We ran RPBE on r2SCAN geometries on slip by 1/2[11̄0] on the (110) plane in CoSi₂ (Fm3̄m, cubic) (cut between adjacent atomic planes with a spacing of 1.88 Å) (remark: not checked against measurements) and found that its unstable SFE with out-of-plane relaxation only is 1547 mJ/m². When slip by 1/2[11̄0] on the (111) plane in Ir (Fm3̄m, cubic) is calculated with RPBE on r2SCAN geometries (remark: not checked against measurements), the unstable stacking fault energy γ_usf with in-plane relaxation also allowed is 634 mJ/m². When slip by 1/6[112̄] on the (111) plane in BN (F4̄3m, cubic) (glide-set plane, 2% in-plane biaxial tension) is calculated with PBEsol on r2SCAN geometries (remark: not checked against measurements), the unstable SFE with out-of-plane relaxation only is 3092 mJ/m² and the generalized stacking fault energy (GSFE) at the end of the slip path, relaxed only normal to the fault plane is 231 mJ/m². When slip by 1/2[11̄0] on the (111) plane in MgO (Fm3̄m, cubic) is calculated with r²SCAN (remark: not checked against measurements), the unstable SFE with out-of-plane relaxation only is 2507 mJ/m², the fractional slip displacement at the energy maximum, relaxed only along the plane normal is 0.5 and the ideal shear strength (atoms relaxed only normal to the slip plane) is 26.99 GPa. When slip by 1/6[11-2] on (111) in GaSb (F-43m) (in the glide set, with 10×10²⁰ free holes per cm³) is calculated with PBEsol on r2SCAN geometries (remark: not checked against measurements), the unstable SFE with out-of-plane relaxation only is 866 mJ/m² and the generalized stacking fault energy (GSFE) at the end of the slip path, relaxed only normal to the fault plane is 40.3 mJ/m². When slip by 1/2[1-10] on (111) in BAs (F-43m) (in the shuffle set, under 2% tensile biaxial strain in the plane) is calculated with r²SCAN (remark: not checked against measurements), the unstable SFE with out-of-plane relaxation only is 3095 mJ/m², the fractional slip displacement at the energy maximum, relaxed only along the plane normal is 0.5 and the ideal shear strength (atoms relaxed only normal to the slip plane) is 31.05 GPa. When shear displacement by [100] across the (001) plane in WSi₂ (I4/mmm, tetragonal) (cut between adjacent atomic planes with a spacing of 1.32 Å) is calculated with LDA on r2SCAN geometries (remark: not checked against measurements), the unstable SFE with out-of-plane relaxation only is 3416 mJ/m². When slip by 1/2[110] on the (001) plane in Cu₃Pt (Pm3̄m, cubic) (cut between adjacent atomic planes with a spacing of 1.84 Å) is calculated with PBEsol on r2SCAN geometries (remark: not checked against measurements), the unstable SFE with out-of-plane relaxation only is 926 mJ/m² and the generalized stacking fault energy (GSFE) at the end of the slip path, relaxed only normal to the fault plane is -14.9 mJ/m². When slip by 1/2[11̄0] on the (111) plane in Si (Fd3̄m, cubic) (glide-set slip) is calculated with HSE06 on r2SCAN geometries (remark: not checked against measurements; the cell has little or no gap), the unstable SFE with out-of-plane relaxation only is 4871 mJ/m². We ran PBEsol on r2SCAN geometries on slip by 1/2[11̄0] on the (111) plane in Ni₃Si (Pm3̄m, cubic) (cut between adjacent atomic planes with a spacing of 2.00 Å) (remark: not checked against measurements) and found that its unstable stacking fault energy γ_usf with in-plane relaxation also allowed is 916 mJ/m². When slip by [100] on (001) in TiO2 (P42/mnm) (between atomic planes 1.48 Å apart) is calculated with PBEsol on r2SCAN geometries (remark: not checked against measurements; the crystal is soft or unstable, so it depends on the cell's height; the crystal came apart on this path, so it's no barrier to slip), the unstable SFE with out-of-plane relaxation only is 3175 mJ/m². We ran r²SCAN on shear displacement by [100] across the (001) plane in CaF₂ (Fm3̄m, cubic) (cut between adjacent atomic planes with a spacing of 1.36 Å) (remark: not checked against measurements) and found that its unstable SFE with out-of-plane relaxation only is 942 mJ/m², its fractional slip displacement at the energy maximum, relaxed only along the plane normal is 0.35 and its ideal shear strength (atoms relaxed only normal to the slip plane) is 8.67 GPa.